[HSE06] V₄Mo, (0001)-oriented film, about 9 Å thick ({111} on the underlying cubic axes), with Ta for the outermost V: calculated bandgap energy = 0.00 eV
[LDA] RuAgCu2, (11-20) film, about 8 Å thick, with Mg for the outermost Ag: calculated bandgap energy = 0.00 eV